{"compound": "interstitial H near the β-Ga2O3(-201)/a-SiO2 interface", "system": "5.9 Å into the amorphous SiO2 from interface 2, bonded to 1 O at charge +1, bonded to 1 Si at charge -1, Fermi level at the VBM of β-Ga2O3, against H2 molecules", "method": "r²SCAN", "remark": "one site in one model; its depth differs with its charge; not checked against measurements", "E_form(q = +1) [eV]": -1.89}
{"compound": "HZO (HfZrO4)", "space_group": "Pc, monoclinic", "system": "O vacancy defect paired with Ta on the Hf site, polar orthorhombic phase, Hf and Zr in alternate (001) planes, charge 0, spin 1/2, on the O site with 2 Hf and 2 Zr at a mean 2.19 Å, about C1 symmetry, nucleus: Zr with 6 O at 2.07 to 2.21 Å, 3.32 Å from the atom with the most spin", "method": "HSE06", "Voronoi atomic spin population ρ [electrons]": 0.028, "integrated d spin density inside the atomic PAW sphere [electrons]": 0.015}
{"compound": "the aqueous oxidation of the Ge-Ge bond of Ge(OGeH3)3-GeH3 (a cluster model of germanium under its native oxide) by peracetic acid", "system": "3 further explicit waters, etchant at 1 mol/L, multistep oxidation", "method": "LC-ωPBE-D3(BJ)/SMD//B3LYP-D4", "remark": "this method missed its lab check; B3LYP-D4 and ωB97M-V disagree, so the saddle may be misplaced; ωB97M-V's barriers for Ge and SiGe are far above those from measured etch rates", "Gibbs free energy barrier at 25 °C (largest rise from the reactants or any preceding minimum) [kJ/mol]": 127.4, "base-10 logarithm of the per-bond Eyring rate in s⁻¹ at 25 °C and an etchant concentration of 1 mol L⁻¹": -9.5}
{"compound": "cuprite copper(I) oxide", "system": "Cl on the O site paired with Cl on the O site, charge 0, atom: Cu with 1 O at 2.03 Å, 1 Cl at 2.22 Å and 4 Cu at 2.41 to 2.49 Å, part of the defect", "method": "r²SCAN", "ground-state partial charge on copper from Bader analysis [e]": 0.40, "Cu Bader charge variation ΔQ with respect to the perfect lattice [e]": -0.15}
{"compound": "4H-silicon carbide", "system": "Sc on the Si site paired with Be on the Si site, 4H polytype, charge -2, spin 1/2, on the hexagonal site of Si and the quasi-cubic site of Si, about Cs symmetry, nucleus: Si with 4 C at 1.83 to 1.90 Å, 1.83 Å from the atom with the most spin, mean of 2 alike", "method": "DD-PBE0 on HSE06 geometries", "Voronoi atomic spin population ρ [electrons]": 0.006}
{"compound": "diffusion of O along the coincidence interface between Ir(111) and N-terminated TiN(111)", "system": "near-coincidence 16:13 cell, rotated through 13.9°, TiN layer under 0.8% and 0.8% in-plane strain", "method": "RPBE", "remark": "the same calculation in r2SCAN missed its lab check; an idealized interface; metastable, as the host can rebuild around the defect; some host atoms leave their sites in the lowest form", "Q = E_f + E_m along [-101] (E_f = 0 if no defect must form) [eV]": 1.55, "Q = E_f + E_m along [1-21] (E_f = 0 if no defect must form) [eV]": 1.55, "activation energy in the easiest direction minus the bulk value [eV]": -1.08, "minimum Q_gb plus segregation energy, relative to lattice diffusion [eV]": -3.44}
{"compound": "loss of CH3CH(CH2)CH3 from adsorbed Zr(CH3CH(CH2)CH3)F3, giving ZrF3* + CH3CH(CH2)CH3* on Al-terminated D023-ZrAl3(110)", "method": "optB88-vdW//rev-vdW-DF2", "remark": "this method puts whole depositions too far uphill", "reaction energy at infinite separation of the adsorbed species [eV]": 0.51}
{"compound": "Mo", "space_group": "Im-3m", "system": "C-O pair (interstitial C and interstitial O), 108-site supercell", "method": "PBEsol on rescaled r2SCAN geometries", "remark": "not checked against measurements; the interaction reaches far, so further shells and periodic images may matter", "E_b of the most stable configuration found (E_b > 0 for attraction) [eV]": 0.478}
{"compound": "bilayer MoSSe with the Se–Se interface (S–Mo–Se/Se–Mo–S) and AbA BcB stacking", "system": "1 GPa pressure applied perpendicular to the layers, first letter is the lowest site, anion sites in capitals", "method": "r2SCAN+rVV10", "remark": "not checked against measurements", "interlayer electron transfer (bottom to top) [×10¹² cm⁻²]": 1.47}
{"compound": "gallium nitride (GaN)", "space_group": "P63mc, hexagonal", "system": "Y_Ga at a c-type screw threading dislocation, [0001] Burgers vector, [0001] line, energetically preferred core among those found, defect–defect distance along the line 10.4 Å", "method": "r²SCAN", "remark": "this method missed its lab check in Si", "E_b to the dislocation (E_b > 0 attractive), E_F − E_VBM = 1.02 eV [eV]": 1.56, "E_b to the dislocation (E_b > 0 attractive), E_F − E_VBM = 2.25 eV [eV]": 1.56}
{"compound": "molybdenum mononitride (MoN)", "space_group": "Pnma, orthorhombic", "system": "vacancy-assisted Nb migration, substituting for Mo, with an Mo vacancy partner, cell setting b < c < a, rich conditions bounded by the elemental phases or by spontaneous vacancy formation, other compounds neglected", "method": "PBEsol on r2SCAN geometries", "remark": "the same calculation in r2SCAN missed its lab check; the perfect host can distort, which makes this less sure; diffusion in real samples may be far faster", "activation energy for diffusion including vacancy formation in the molybdenum-rich limit [eV]": 4.18, "activation energy for diffusion including vacancy formation in the nitrogen-rich limit [eV]": 3.11}
{"compound": "α-cristobalite SiO2(101) with 4.9 single silanols per nm²", "system": "band of the bend of OH bonded to Hf and Si (mixed with the Si-O stretch of OH bonded to Si; one mode per cell) at the reacting site before the step O-Hf(OMe)3* → O-HfH(OMe)2* + H2C=O (earlier: Hf(OMe)4 monomer binds at O-H and loses OMe as MeOH), 1.6 nm² cell", "method": "r2SCAN+rVV10", "remark": "such values missed their lab check in r2SCAN+rVV10", "ν̃_harm [1/cm]": 969}
{"compound": "heterogeneous reaction Ir(CH2CHCH2)(CO)3(gas) + 9 H2O(gas) → Ir(solid) + 6 CO2(gas) + 23/2 H2(gas)", "method": "optB88-vdW//rev-vdW-DF2", "remark": "this method missed its lab check, putting depositions too far uphill", "reaction energy from total electronic energies [eV]": 1.85, "reaction free energy at 200 °C with each gas at 1 bar [eV]": -3.67, "reaction free energy at 300 °C with each gas at 1 bar [eV]": -4.40, "reaction free energy at 400 °C with each gas at 1 bar [eV]": -5.17}
{"compound": "monoclinic zirconium dioxide", "space_group": "P21/c, monoclinic", "system": "Ni on the Zr site, charge 0, spin 1, about C1 symmetry, nucleus: O with 3 Zr at 2.03 to 2.18 Å, 4.52 Å from the atom with the most spin", "method": "r2SCAN on HSE06 geometries", "remark": "a lower, rearranged state exists", "electric quadrupole interaction constant eQV_zz/h of O-17 [MHz]": -1.11, "Voronoi atomic spin population ρ [electrons]": 0.038}
{"compound": "baddeleyite-type hafnia", "system": "Ta on the Hf site paired with Sr on the Hf site, charge -2, spin 1/2, about C1 symmetry, nucleus: Hf with 7 O at 2.04 to 2.25 Å, 3.54 Å from the atom with the most spin", "method": "DD-PBE0 on HSE06 geometries", "Voronoi atomic spin population ρ [electrons]": 0.003}
{"compound": "interstitially incorporated Nb in amorphous Si3N4", "system": "total cell charge 0, mean over cells of the lowest-energy site", "method": "r²SCAN", "remark": "not checked against measurements; a learned potential made the glass; the guest binds to a flaw of the glass in some cells", "E_sol vs. bulk Nb [eV]": 1.28, "dissolution energy with respect to a free Nb atom [eV]": -5.14}
{"compound": "initially unpassivated rhodium (111) surface with nitrogen adsorbed to an areal density of 16.1 atoms/nm²", "system": "reaction 1/2 N2(g) → N(surface), surface unit cell of 0.75 nm²", "method": "r2SCAN+rVV10", "remark": "this method missed its lab check; a rebuilt layer, which a real surface needn't reach; r2SCAN+rVV10's magnetism here may be an artefact", "ΔE_r averaged over coverage from 0 to this value [eV]": 0.35, "ΔE_r averaged over the coverage interval starting at 12.1 nm⁻² and ending at this coverage [eV]": 0.71}
{"compound": "Cl-capped Ge(111) (Cl:Ge = 1:1 in the top layer) carrying 1.6 adsorbed O per nm²", "system": "removal of one surface atom as GeCl(g), surface unit cell of 1.25 nm²", "method": "HSE06//r2SCAN+rVV10", "remark": "not checked against measurements; a rebuilt layer, which a real surface needn't reach; an upper bound", "lowest removal energy found among the sites, with any ligands supplied by the surface [eV]": 3.47}
{"compound": "wz-GaN:Zn,Mo with 37.5% Zn and 12.5% Mo as percentages of all cation sites", "system": "zero stress, single Ga24Zn18Mo6N48 SQS, lowest-energy unconstrained switching path found, 48 f.u. reversed", "method": "r2SCAN+rVV10", "remark": "not checked against measurements; a structure wasn't relaxed in its final electronic state; a structure has almost no gap, so the k-mesh may be too coarse; sensitive to the k-mesh or electronic state", "polarisation switching barrier [meV per formula unit]": 81.9}
{"compound": "amorphous-phase LaAlO3", "system": "reaction Al-O + CH3OH → Al-OCH3 + H-O of one molecule with one Al-O bond, Al–O scission at a site chosen as representative, 1.75 Å bond, target Al bound to 4 O, leaving-group O shared by 2 Al and 2 La at 85°, 121° and 126° to the cleaved bond", "method": "r2SCAN+rVV10", "remark": "a learned potential made the glass; other bonds change too", "ΔZPE of the pre-reaction complex (vs. free molecule + bare glass) [eV]": 0.14}
{"compound": "C", "space_group": "Fd-3m", "system": "Zn on C's site, charge 0, spin 1, about C2v symmetry, nucleus: C with 4 C at 1.53 to 1.55 Å, 4.53 Å from the atom with the most spin, mean of 4 alike", "method": "PBEsol on HSE06 geometries", "¹³C isotropic hyperfine parameter a_iso [MHz]": 5.14, "dipolar part of the ¹³C hyperfine interaction, (A∥ − A_iso)/2 [MHz]": 1.19, "Voronoi atomic spin population ρ [electrons]": 0.017}
{"compound": "SiH3Cl* → SiH2Cl* + H* on Si-terminated TaSi2(10-12) with 11.8 Si/nm² preadsorbed", "system": "1.53 nm² surface supercell", "method": "harmonic transition-state theory on rev-vdW-DF2", "remark": "this method missed its lab check on clean surfaces' barriers", "log10(k_1/s⁻¹), forward step, T = 200 °C": 6.8, "log10(k_1/s⁻¹), forward step, T = 300 °C": 7.7, "log10(k_1/s⁻¹), forward step, T = 400 °C": 8.3, "log₁₀(k_−1/s⁻¹), reverse step, per site with θ = 1 for each reacting adsorbate, T = 300 °C": -0.9, "log10 of the reactive sticking coefficient at 300 °C": -4.1}
{"compound": "polar orthorhombic (Pca21) HfO2 with N on 3.12% of the anion sites and H on 3.12% of the anion sites", "system": "stress-free, Hf32O60N2H2 cell", "method": "r²SCAN", "remark": "not checked against measurements", "cell parameter a [Å]": 5.241, "lattice constant b [Å]": 5.032, "c-axis lattice constant [Å]": 5.071}
{"compound": "unmodified aluminum (111)", "system": "ordered monolayer of the sulfonic acid C18H38O3S (R-SO3H → RSO3* + ½ H2, R = octadecyl), molecular coverage 4.15 nm⁻², 2 per periodic cell", "method": "BEEF-vdW on rev-vdW-DF2 geometries", "remark": "this kind of calculation missed its lab check; such changes were mostly too negative; a thicker slab binds a little more weakly", "overlayer-induced change in work function ΔW [eV]": -0.97}